First-principles data

At the r2SCAN+SOC level, W3Hf3C5 in Cm, #8 (+1.5% (001) biaxial strain) shows a mean density of states in a window of roughly ±0.4 eV centred on EF of 0.357 states/eV per atom.

At the DFT (LDA) level, ordered Zr0.5Ti0.5N in Cmmm, #65 (+1% (010) biaxial strain, out-of-plane dimension fixed) shows a mean density of states in a window of roughly ±0.4 eV centred on EF of 0.401 states/eV per atom.

At the DFT-PBE level, NbTi3O8 in P2/m, #10 (+3% (100) biaxial strain) (remark: doubtful) shows a mean density of states in a window of roughly ±0.4 eV centred on EF of 0.389 states/eV per atom.

According to DFT (LDA), GeSi5C5Sn in P3m1, #156 (+1.2% (0001) biaxial strain) has a mean density of states in a window of roughly ±0.4 eV centred on EF of 0.160 states/eV per atom.

At the DFT-PBE level, NiPt3Ti4Si8 in Pm, #6 (+2% uniaxial deformation along [001], cell otherwise fixed) shows a mean density of states in a window of roughly ±0.4 eV centred on EF of 0.597 states/eV per atom, a strain energy of 3.713 meV per atom and a uniaxial tensile stress (negative in compression) of 3.650 GPa.

At the DFT (LDA) level, Al8Cu4Lu in I4/mmm, #139 (+1% (001) biaxial strain, out-of-plane dimension fixed) shows a mean density of states in a window of roughly ±0.4 eV centred on EF of 0.275 states/eV per atom.

At the DFT-PBEsol level, NbTa2HfN4 in P-6m2, #187 (P-6m2-type order, 20% pairs of dissimilar atoms) shows a mean density of states in a window of roughly ±0.4 eV centred on EF of 0.248 states/eV per atom and an E − E(P3m1 order, 20% unlike pairs) of 3.349 meV per atom.

According to RPBE, ordered AgCoAl0.5Ga0.5O3 in Pmm2, #25 (remark: not the ground state) has a mean density of states in a window of roughly ±0.4 eV centred on EF of 0.380 states/eV per atom, a spin polarization ratio near the Fermi energy of -92.29 % and a max. atomic spin moment ms of 2.543 μB.

At the DFT-PBE level, Pb3Sn3C4Ge2 in P3m1, #156 (pressurized to 4.5 GPa) shows a mean density of states in a window of roughly ±0.4 eV centred on EF of 0.197 states/eV per atom.

According to DFT-PBE, HfZrCN in Cm has a mean density of states in a window of roughly ±0.4 eV centred on EF of 0.321 states/eV per atom and a relative energy vs. Pmm2 ordering of 17.77 meV per atom.

According to DFT-PBE, Si6CGe5 in P3m1, #156 has a mean density of states in a window of roughly ±0.4 eV centred on EF of 0.081 states/eV per atom.

At the TPSS level, ordered Ge0.5Si4.5C in Cm, #8 (+3% (010) biaxial strain) shows a mean density of states in a window of roughly ±0.4 eV centred on EF of 0.125 states/eV per atom.

According to DFT (LDA), tetragonal CuBa2Tl2O6 (+3% (100) biaxial strain, out-of-plane dimension fixed) (remark: doubtful) has a mean density of states in a window of roughly ±0.4 eV centred on EF of 0.150 states/eV per atom.

At the DFT (LDA) level, ReMoW2S8 in Pmm2, #25 (under uniaxial strain of +1.5% in the [100] direction) shows a mean density of states in a window of roughly ±0.4 eV centred on EF of 0.242 states/eV per atom.

According to LAK, ordered Hf1.5Zr0.5NbN3 in P3m1, #156 (+1.2% (0001) biaxial strain) has a mean density of states in a window of roughly ±0.4 eV centred on EF of 0.373 states/eV per atom.

At the DFT-PBE level, ZnMnO2 in P3m1, #156 (nonmagnetic calculation) shows a mean density of states in a window of roughly ±0.4 eV centred on EF of 0.764 states/eV per atom.

At the DFT-PBEsol level, ordered NiGe0.125Si0.875 in Cm, #8 (-0.5% (001) biaxial strain) shows a mean density of states in a window of roughly ±0.4 eV centred on EF of 0.274 states/eV per atom, a strain energy of 0.548 meV per atom and a mean in-plane stress σ∥ (positive = tensile) of -1.498 GPa.

According to DFT-PBEsol, NiCoO2 in P2/m, #10 (remark: doubtful: the run may have ended in a false, metastable or unconverged electronic or spin state) has a mean density of states in a window of roughly ±0.4 eV centred on EF of 0.975 states/eV per atom.

According to DFT (r2SCAN), V3AgZn8 in P4/mmm has a mean density of states in a window of roughly ±0.4 eV centred on EF of 0.447 states/eV per atom, a spin polarization ratio near the Fermi energy of -49.14 % and a max. atomic spin moment ms of 1.937 μB.

At the DFT (LDA) level, Al8Cu3Ru in C222, #21 shows a mean density of states in a window of roughly ±0.4 eV centred on EF of 0.399 states/eV per atom.

At the DFT-PBEsol level, C2Si5 in R3m, #160 shows a mean density of states in a window of roughly ±0.4 eV centred on EF of 0.248 states/eV per atom.

At the DFT (r2SCAN) level, Ta2W2Se5Te3 in P3m1 shows a mean density of states in a window of roughly ±0.4 eV centred on EF of 0.367 states/eV per atom.

According to DFT-PBE, ordered Sn2Si0.5Ge0.5P4 in Pm, #6 has a mean density of states in a window of roughly ±0.4 eV centred on EF of 0.209 states/eV per atom.

According to DFT-PBE, MoZrSi4 in P2, #3 (under uniaxial strain of +1.6% in the [001] direction) has a mean density of states in a window of roughly ±0.4 eV centred on EF of 0.316 states/eV per atom, a strain energy of 2.814 meV per atom and a uniaxial tensile stress (negative in compression) of 3.724 GPa.

At the rev-vdW-DF2 level, Ga2InB3P6 in P3m1 shows a mean density of states in a window of roughly ±0.4 eV centred on EF of 0.280 states/eV per atom.

According to RPBE, VSiC2 in P3m1, #156 (with the lattice vectors of MoSiC2) has a mean density of states in a window of roughly ±0.4 eV centred on EF of 0.440 states/eV per atom, a spin polarization ratio near the Fermi energy of 16.65 % and a max. atomic spin moment ms of 0.732 μB.

According to PBE+D3(BJ), WTaSe4 in P-3m1, #164 (under uniaxial strain of -1.6% in the [1-100] direction) has a mean density of states in a window of roughly ±0.4 eV centred on EF of 0.356 states/eV per atom, a strain energy of 2.809 meV per atom and a uniaxial tensile stress (negative in compression) of -2.650 GPa.

At the WC level, ReWMo2O12 in Imm2 shows a mean density of states in a window of roughly ±0.4 eV centred on EF of 0.132 states/eV per atom.

According to RPBE, ZnMnW in Ama2, #40 has a mean density of states in a window of roughly ±0.4 eV centred on EF of 0.962 states/eV per atom.

According to DFT-PBE, ReMo3S5Se3 in P3m1, #156 has a mean density of states in a window of roughly ±0.4 eV centred on EF of 0.245 states/eV per atom, a spin polarization ratio near the Fermi energy of 22.18 % and a max. atomic spin moment ms of 0.481 μB.

According to DFT-PBEsol, rhombohedral B13N2 (pressurized to 4 GPa) has a mean density of states in a window of roughly ±0.4 eV centred on EF of 0.176 states/eV per atom.

At the DFT-PBEsol level, ZnLiC12 in P6/mmm, #191 (+0.8% (11-20) biaxial strain) shows a mean density of states in a window of roughly ±0.4 eV centred on EF of 0.135 states/eV per atom.